DFT results

1. Mg₂SrO₃ (Immm), on the lattice of BaMg2O3: mBJ hole effective mass (harmonic mean over directions) 1.171 m0
2. Cu₄IrMo (F4̄3m): PET-OMAD-S (machine-learned potential) bulk modulus K 223 GPa
3. InGa3N3Sb (Cm), +2.4% biaxial strain in the (001) plane: SevenNet-l3i5 (machine-learned potential) average volume per atom 19.5 Å³/atom
4. PbRb₂I₄ (C2/m): PET-OMat-S (machine-learned potential) minimum optical phonon frequency ω_min at the Γ point (imaginary modes negative) 29.81 cm⁻¹
5. Sc₃SiN₂ (P6₃/mmc), at 6 GPa: DFT (r2SCAN) electronic density of states near the Fermi level (within about 0.4 eV) 0.189 states/eV per atom
6. Ba₄GeBr₁₀ (I4/m): DFT (r2SCAN) average volume per atom 36.2 Å³/atom
7. Zr₅Te₄ (I4/m), -1.6% biaxial strain in the (001) plane: rSCAN electronic density of states near the Fermi level (within about 0.2 eV) 0.555 states/eV per atom
8. Cr₂Ti₂HfN₅ (R3m), +0.8% biaxial strain in the (0001) plane: DFT-PBEsol electronic density of states near the Fermi level (within about 0.2 eV) 0.416 states/eV per atom, spin polarization near the Fermi level 8.39 %, maximum spin magnetic moment on a single atom 2.196 μB, E_strain 1.911 meV atom⁻¹, average of the two in-plane principal stresses (tension taken as positive) 4.186 GPa
9. IrTiY₂Si₂ (P4̄m2): revTPSS net spin moment 0.18 μ_B/atom
10. Pt3Al (Cmmm): DFT-PBEsol electronic density of states near the Fermi level (within about 0.2 eV) 0.501 states/eV per atom, Fermi velocity averaged over the Fermi surface 4.566 10⁵ m/s
11. Pb₃MgSe₄ (P4̄3m): PET-OMAD-S (machine-learned potential) ΔE_f -0.49 eV per atom
12. OsBa₂P₂ (I4/mmm): DFT-PBEsol net spin moment 0.05 μ_B/atom
13. Al₂MgGeO₆ (P3̄m1), on the lattice of MgAl2SnO6: r2SCAN+D3(BJ) 589 nm reflectivity 7.706 %, refractive index at a wavelength of 589 nm 1.764, extinction coefficient k at 589 nm 0.071, refractive index at a wavelength of 193 nm 1.905, extinction coefficient k at 193 nm 0.246
14. Ta2O5 (C2/m), at 6 GPa: DFT (r2SCAN) optical transition energy (median) 7.456 eV
15. Rb6OSe2 (P-3m1): WC (remark: doubtful: it includes the strain energy of another functional's geometry) ΔE_f -1.19 eV per atom
16. Mo2CoGe (F-43m): TASK computed band gap E_g 0.00 eV
17. Ru2PdNiSiGe3 (P1), P1 order with 50% unlike pairs: hybrid DFT (HSE06) (remark: doubtful: it includes the strain energy of another functional's geometry) relative energy vs. Cm ordering -0.537 meV atom⁻¹
18. PbCoIrMn (F4̄3m), on the lattice of MnIrCoGe: DFT-PBEsol net spin moment 1.25 μ_B/atom
19. PbHg2Te3 (P-3m1): mBEEF ΔE_f -0.15 eV per atom
20. GaBN2 (P3m1): SCAN ΔE_f -0.49 eV per atom
21. Sn₂AgPdCa (I4̄m2): rMS-RPBEl electronic density of states near the Fermi level (within about 0.2 eV) 0.446 states/eV per atom
22. CoNi2Ga (P4/mmm), -2% biaxial strain in the (001) plane: TM net spin moment 0.51 μ_B/atom
23. ordered In₀.₇₅Al₀.₂₅Sb₀.₃₇₅As₀.₆₂₅ (R3m): DFT (LDA) computed band gap E_g 0.00 eV
24. Sr2SbI (R-3m): DFT (r2SCAN) m_e* 0.40 m0